DFT results

Crystal	System	Functional	Remark	Fermi contact term for ⁶⁹Ga [MHz]	Axial hyperfine coupling constant b of ⁶⁹Ga (with A∥ = a + 2b) [MHz]
GaN	Be_Ga–Ca_Ga center, charge -1, spin 1/2, about C1 symmetry, nucleus: Ga with 4 N at 1.91 to 1.98 Å, 1.98 Å from the atom with the most spin	HSE06	the isotropic part lacks core polarization	-84.9	-2.61
monoclinic Ga2O3	Tc on Ga's site, charge +2, spin 1, on the Ga site with 6 O at a mean 2.00 Å, about C1 symmetry, nucleus: Ga with 4 O at 1.81 to 1.91 Å, 3.41 Å from the atom with the most spin	HSE06	the isotropic part lacks core polarization	12.6	1.68